First-principles data

1. Ru2V3Nb3 (Amm2), 1/1 superlattice: LDA (VWN) theoretical band gap 0.0 eV
2. GaAlMgSe4 (P222), 1/1 superlattice: PBEsol (remark: doubtful) hole mass (harmonic mean over directions) 1.171 m_e
3. Mn2Ca2SbAsH2 (P21/m), 2/2 superlattice: SCAN+rVV10 (remark: not the ground state; doubtful: the cells may be in different spin or electronic states, so their differences needn't come from the stated change) net magnetic moment 0.8 μB/atom
4. Ni6SnMn (P4/mmm), 1/1 superlattice: MS-PBEl net magnetic moment 0.8 μB/atom
5. Ga2ZnLaGe (I4mm): PBEsol theoretical band gap 0.0 eV
6. AuAgV (Cm), 1/1 superlattice: PET-OMAD-S (machine-learned potential) shear modulus (Hill average) 57.51 GPa, Young's modulus (Hill average) 151.3 GPa, highest zone-centre vibration of the computed cell 257.5 cm⁻¹, Poisson's ratio (Hill average) 0.316, longitudinal speed of sound in a polycrystal 4.108 km/s, transverse speed of sound in a polycrystal 2.132 km/s
7. Ga2Mn2Se5, 2D slab, parallel-stacked bilayer with Se directly above non-interfacial Se: LDA (remark: doubtful) spin polarisation near the Fermi level -5.05 %
8. InAu3Cu3Ag (P-6m2), 3/3 superlattice: r2SCAN density 13.07 g/cm³, mean distance to the nearest neighbour 2.675 Å, lattice constant a 5.680 Å, lattice constant c 13.69 Å, mean distance from Cu to its 12 nearest neighbours 2.745 Å, mean distance from Au to its 12 nearest neighbours 2.897 Å
9. GaAlS2Te (Pmm2), 2/2 superlattice: HSE06 volume 26 Å³/atom
10. BiInMnZr3Hf3 (P3), 2/2 superlattice: r2SCAN volume 22 Å³/atom
11. TiZrBa2O6 (P4mm), 2/2 superlattice: PBEsol volume 14 Å³/atom
12. NbCoNi4 (F-43m): MS-B86bl density of states within about 0.4 eV of the Fermi level 0.711 states/eV per atom, spin polarisation near the Fermi level -17.53 %, largest spin moment on one atom 1.697 μB
13. IrFeTi2 (Fm-3m): r2SCAN net magnetic moment 0.2 μB/atom
14. BaSr2TeSeS (P1), 1 + 1 superlattice: PBEsol hole mass (harmonic mean over directions) 0.465 m_e
15. Ga2PSb (C2/m): LDA (remark: doubtful: it includes the strain energy of another functional's geometry) formation energy 0.0 eV/atom
16. Sc2TeSe (R3m): r2SCAN formation energy -1.6 eV/atom
17. UAs2O6 (C2/m): HSE06+D3(BJ) (remark: doubtful) mean electron effective mass 7.68 m_e
18. CuScCaSe3 (P21/m): SG4 theoretical band gap 0.4 eV
19. AgMgP (P4/nmm): r²SCAN+D3(BJ) volume 17 Å³/atom
20. Ni2TiSiGe (P4/mmm), 2/2 superlattice: r²SCAN-L density of states within about 0.4 eV of the Fermi level 0.737 states/eV per atom
21. Cd2HfAlPd4 (P4/nmm), 2 + 2 superlattice: MS-B86bl density of states within about 0.4 eV of the Fermi level 0.454 states/eV per atom
22. Cr4AsP (P4/nmm), 2 + 2 superlattice: LDA (remark: not the ground state) volume 13 Å³/atom
23. Y3PAs2 (I4/mmm): PBEsol formation energy -1.6 eV/atom
24. RhIrV2 (Cmmm), 2/2 superlattice: PBEsol formation energy -0.5 eV/atom
25. TiHfGe4 (Amm2): LDA theoretical band gap 0.0 eV
26. Pb2MgCaP4 (I-4), 3/3 superlattice: PET-OMAD-S+D3(BJ) (machine-learned potential) volume 27 Å³/atom
27. ZrHfCN (P-6m2), 2/2 superlattice: PBEsol theoretical band gap 0.0 eV
28. In2H2SeS (P-1), 2/2 superlattice: rSCAN (remark: doubtful: it includes the strain energy of another functional's geometry) formation energy -0.5 eV/atom
29. Ir5Mn (Cmmm): r2SCAN density of states within about 0.4 eV of the Fermi level 0.829 states/eV per atom, spin polarisation near the Fermi level 28.22 %, largest spin moment on one atom 3.225 μB
30. In2AuCuPd6 (P-1), 2/2 superlattice: r2SCAN volume 16 Å³/atom
31. AuNiIr3 (P2/m), 1/1 superlattice: PET-OMat-S (machine-learned potential) shear modulus (Hill average) 109.3 GPa, Young's modulus (Hill average) 285.5 GPa, Poisson's ratio (Hill average) 0.306, longitudinal speed of sound in a polycrystal 4.527 km/s, transverse speed of sound in a polycrystal 2.395 km/s, elastic Debye temperature 326.8 K
32. Ir2SiGeP2 (Pm), 2/2 superlattice: HSE06 theoretical band gap 0.5 eV